DFT results

- Ta₂Si₃C₄Ge (R3m), at 6 GPa: r2SCAN density of states within about 0.2 eV of the Fermi level 0.239 states/eV per atom
- InRh₃ (I4/mmm): r2SCAN+rVV10 density of states within about 0.2 eV of the Fermi level 0.952 states/eV per atom, mean Fermi velocity 2.019 10⁵ m/s
- CrRh3 (P63/mmc): r2SCAN+rVV10 density of states within about 0.2 eV of the Fermi level 1.077 states/eV per atom, spin polarisation near the Fermi level 26.46 %, largest spin moment on one atom 2.824 μB
- Cu₂Ge (P6̄2m): r2SCAN-L density of states within about 0.2 eV of the Fermi level 0.305 states/eV per atom
- Co₅As (Cmmm): HSE06 (remark: doubtful: the cell isn't fully relaxed) density of states within about 0.2 eV of the Fermi level 0.282 states/eV per atom, spin polarisation near the Fermi level -17.67 %, largest spin moment on one atom 2.164 μB
- Al₃Sc₂Ge (R3̄m): OFR2 density of states within about 0.2 eV of the Fermi level 0.351 states/eV per atom
- Ag₂Au₃ (C2/m), at 4 GPa: r2SCAN-L density of states within about 0.2 eV of the Fermi level 0.254 states/eV per atom
- Ca₂N₂H (C2/c), cell parameters taken from Ba₂N₂H: MVS density of states within about 0.2 eV of the Fermi level 0.595 states/eV per atom
- AuPtCa₂ (P4/mmm): TM (remark: doubtful) density of states within about 0.2 eV of the Fermi level 0.403 states/eV per atom
- CuAgBa₂S₄ (P4/mmm): optB86b-vdW density of states within about 0.2 eV of the Fermi level 0.362 states/eV per atom
- W2Nb2Si3Ge (Pm): mBEEF density of states within about 0.2 eV of the Fermi level 0.452 states/eV per atom
- ZrSi2CGe2 (Imm2), -1.5% biaxial strain in the (100) plane: v2-sregTM density of states within about 0.2 eV of the Fermi level 0.314 states/eV per atom
- MgYPdRh (F-43m), on the lattice of MgYPdAg: PBEsol density of states within about 0.2 eV of the Fermi level 0.492 states/eV per atom, mean Fermi velocity 4.663 10⁵ m/s, Drude plasma energy (mean over directions) 4.407 eV, resistivity times mean free path, ρλ (mean over directions) 13.19 10⁻¹⁶ Ω m²
- CuZnAu₄Cd₂Ba₂ (C222), cell parameters taken from Ba₂Cd₂Au₄ZnAg: LDA (remark: doubtful) density of states within about 0.2 eV of the Fermi level 0.379 states/eV per atom
- TiNbGeSi₃ (C2), cell parameters taken from HfTiGeSi₃: optB88-vdW density of states within about 0.2 eV of the Fermi level 0.302 states/eV per atom
- MgBa₂SbO₆ (Fm3̄m): WC density of states within about 0.2 eV of the Fermi level 0.755 states/eV per atom
- CdAgCa₂ (P4/mmm): PBEsol density of states within about 0.2 eV of the Fermi level 0.782 states/eV per atom, shear modulus (Hill average) 18.47 GPa, Young's modulus (Hill average) 47.85 GPa, elastic constant C11 66.42 GPa, elastic constant C12 18.07 GPa, elastic constant C13 32.17 GPa
- Sn₂ZrTiAs₂ (P4mm), cell parameters taken from TiZrSn₂Sb₂: PBEsol density of states within about 0.2 eV of the Fermi level 0.528 states/eV per atom
- Ga5As2Sb3 (R3m): WC density of states within about 0.2 eV of the Fermi level 0.034 states/eV per atom
- ZnPt₂Sc (I4/mmm), uniaxial strain ∥ [100]: -2.25%: SCAN+rVV10 density of states within about 0.2 eV of the Fermi level 0.283 states/eV per atom, mean Fermi velocity 8.011 10⁵ m/s, energy relative to the unstrained cell 3.884 meV/atom, uniaxial stress, positive in tension -3.271 GPa
- Al₃GaN₃Sb (Cm): HSE12 (remark: doubtful) density of states within about 0.2 eV of the Fermi level 0.137 states/eV per atom
- NbRuPt2 (P4/mmm): HISS+SOC density of states within about 0.2 eV of the Fermi level 0.503 states/eV per atom, mean Fermi velocity 4.559 10⁵ m/s
- SnCo₂Ge₂ (P3̄m1), cell parameters taken from Co₂GaGe₂: TM density of states within about 0.2 eV of the Fermi level 0.422 states/eV per atom
- D022 VAl3 (I4/mmm), +1% biaxial strain in the (110) plane, other dimensions held: WC density of states within about 0.2 eV of the Fermi level 0.255 states/eV per atom, mean Fermi velocity 1.987 10⁵ m/s